Computed values

Au2 Bi1 Ho5 in I4/mcm was studied in r2SCAN meta-GGA, where its product of resistivity and electron mean free path along the least favourable axis equals 30.5 ×10⁻¹⁶ Ω m².
Within r2SCAN meta-GGA, Zr3N2 in R-3c is found to have a product of resistivity and electron mean free path along the least favourable axis of 26.4 ×10⁻¹⁶ Ω m².
Within r2SCAN meta-GGA, Fe4 Ti1 V3 in P4/mmm is found to have a product of resistivity and electron mean free path along the least favourable axis of 11.3 ×10⁻¹⁶ Ω m² and a current spin polarisation P of 50 %.
Within r2SCAN meta-GGA, Ru3 S8 in R-3 is found to have a product of resistivity and electron mean free path along the least favourable axis of 32.3 ×10⁻¹⁶ Ω m².
Within r2SCAN meta-GGA, Ge3 Ni1 Sm1 in Cmmm is found to have a product of resistivity and electron mean free path along the least favourable axis of 53.8 ×10⁻¹⁶ Ω m².
La6GeSi2 in Immm was studied in r2SCAN meta-GGA, where its product of resistivity and electron mean free path along the least favourable axis equals 57.3 ×10⁻¹⁶ Ω m² and its current spin polarisation P equals 4 %.
Al3 Au1 V4 in Immm was studied in r2SCAN meta-GGA, where its product of resistivity and electron mean free path along the least favourable axis equals 29.3 ×10⁻¹⁶ Ω m².
Within r2SCAN meta-GGA, Ca3Pd2In3 in P-62m is found to have a product of resistivity and electron mean free path along the least favourable axis of 29.2 ×10⁻¹⁶ Ω m².
V6W5Cr in Immm was studied in r2SCAN meta-GGA, where its product of resistivity and electron mean free path along the least favourable axis equals 13.8 ×10⁻¹⁶ Ω m².
Ce1 La4 N5 in I4 was studied in r2SCAN meta-GGA, where its product of resistivity and electron mean free path along the least favourable axis equals 35.9 ×10⁻¹⁶ Ω m².
Within r2SCAN meta-GGA, Ca3Mg5 in Cmmm is found to have a product of resistivity and electron mean free path along the least favourable axis of 15.8 ×10⁻¹⁶ Ω m².
Hf2NbPd in P4/mmm was studied in r2SCAN meta-GGA, where its product of resistivity and electron mean free path along the least favourable axis equals 15.4 ×10⁻¹⁶ Ω m².
Fe1 Ir5 Mg2 Si2 in P4/mbm was studied in r2SCAN meta-GGA, where its product of resistivity and electron mean free path along the least favourable axis equals 55.0 ×10⁻¹⁶ Ω m² and its current spin polarisation P equals 34 %.
Within r²SCAN+rVV10, lanthanum monotelluride in P63/mmc is found to have a product of resistivity and electron mean free path along the least favourable axis of 36.5 ×10⁻¹⁶ Ω m².
Mg2 Ni1 Pd1 in P4/mmm was studied in r2SCAN meta-GGA, where its product of resistivity and electron mean free path along the least favourable axis equals 12.1 ×10⁻¹⁶ Ω m² and its current spin polarisation P equals 34 %.
Pd5 Sc1 Se1 in P4/mmm was studied in r2SCAN meta-GGA, where its product of resistivity and electron mean free path along the least favourable axis equals 25.0 ×10⁻¹⁶ Ω m².
Within r2SCAN meta-GGA, Nb2 Si1 in P-62m is found to have a product of resistivity and electron mean free path along the least favourable axis of 21.5 ×10⁻¹⁶ Ω m².
Au3 Cu1 Ge4 Y2 in P-4m2 was studied in r2SCAN meta-GGA, where its product of resistivity and electron mean free path along the least favourable axis equals 58.6 ×10⁻¹⁶ Ω m².
Within r²SCAN+rVV10, GeNbS3 in Pnma is found to have a product of resistivity and electron mean free path along the least favourable axis of 278 ×10⁻¹⁶ Ω m².
Ga1 Pt2 Y1 Zn1 in I-4m2 was studied in r2SCAN meta-GGA, where its product of resistivity and electron mean free path along the least favourable axis equals 16.3 ×10⁻¹⁶ Ω m².
La5 S6 in C2/m was studied in r²SCAN+rVV10, where its product of resistivity and electron mean free path along the least favourable axis equals 27.2 ×10⁻¹⁶ Ω m².
Ca2Pd3GeSi4 in P-4m2 was studied in r2SCAN meta-GGA, where its product of resistivity and electron mean free path along the least favourable axis equals 38.1 ×10⁻¹⁶ Ω m².
Within r2SCAN meta-GGA, BaAgIn2Ge in I4mm is found to have a product of resistivity and electron mean free path along the least favourable axis of 118 ×10⁻¹⁶ Ω m².
Within r2SCAN meta-GGA, As1 Ru1 Ta1 in P-6m2 is found to have a product of resistivity and electron mean free path along the least favourable axis of 25.9 ×10⁻¹⁶ Ω m².